Simulation summary

Calculations on an O atom (bonded to 1 Ga and 2 Zn at 1.82 to 1.94 Å) in low-density amorphous InGaZnO$_{4}$ (5.24 g/cm³) (sample 7, generated by quenching, no defect introduced) with r2SCAN with semicore states (remark: such values missed their lab check; a learned potential made the glass) yield a quadrupole coupling C_Q of ¹⁷O of 4.38 MHz.